DFT results

rhombohedral Cu4Ca3 in R-3, rhombohedral / GGA-PBEsol / a-axis lattice constant: 13.55 Å / c lattice constant: 5.328 Å
CrTiCl6, free-standing 2D crystal / PBEsol+DMFT / largest persistent d-electron local moment in the paramagnet: 3.014 μB / largest instantaneous d-shell magnetic moment: 3.159 μB
monoclinic CuCdSr4P2As2 in Cm, monoclinic / GGA-PBEsol / ΔHf: -0.88 eV per atom
tetragonal CoRuSc4 (100) in I422, tetragonal, 6.3 Å thick layer / HSE / work function: 2.74 eV
rhombohedral NaN3 (10-10) in R-3m, rhombohedral, 7.4 Å thick layer / rev-vdW-DF2 (remark: doubtful: it includes the strain energy of another functional's geometry) / surface energy σ: 0.54 J m-2
trigonal WNbTa2C2 in P3m1, trigonal / HSE / average DOS within approximately ±0.4 eV of the Fermi level: 0.276 states/eV per atom
orthorhombic InAuSr (100) in Pnma, orthorhombic, 7.7 Å thick layer / HSE12s (remark: doubtful: it includes the strain energy of another functional's geometry) / surface energy σ: 0.78 J m-2
rhombohedral TiSrF6 in R-3m, rhombohedral / PET-MAD-S 1.6+D3(BJ) (machine-learned potential) / ΔHf: -3.97 eV per atom
monoclinic Cu6PtNiCo2 in Pm, monoclinic / DFT-LDA / total magnetic moment per atom: 0.30 μB per atom
trigonal Cu3Ni6RuCo5 in P31m, trigonal / PET-OMat-S (machine-learned potential) / S-wave velocity of the polycrystalline material: 3.019 km s⁻¹ / ΘD (elastic): 448.6 K
Sc4SiTe3 in P2/c, neutral Si vacancy, 32-atom cell, from the pure elements / MS-B86bl (remark: doubtful: it includes the strain energy of another functional's geometry) / E_f: 2.99 eV
tetragonal PdTa in P4/nmm, tetragonal / MS1 / average DOS within approximately ±0.4 eV of the Fermi level: 0.552 states/eV per atom
pyrochlore NbKO3, potassium-site cesium, 1/8 substitution / GW (G0W0@HSE06) / calculated maximum gap around the Fermi energy: 4.523 eV / calculated electronic gap between occupied and empty levels: 4.523 eV
cubic Al2Sc6CN in Fm-3m, cubic, neutral vacant aluminum site, 40-atom host supercell / r²SCAN / mean outward NN displacement Δr around the defect: 0.053 Å / largest host-atom relaxation distance: 0.053 Å
La2Cu3ZnAl4 in P-4m2, neutral Al-on-La antisite, 30-atom cell, from the pure elements / r2SCAN+rVV10+SOC (remark: doubtful: it includes the strain energy of another functional's geometry) / E_f: 3.37 eV
rhombohedral CoCr3Nb2 in R-3m, rhombohedral, neutral vacant niobium site, 24-atom supercell, referenced to the pure elements / GGA-PBEsol / E_f: 3.74 eV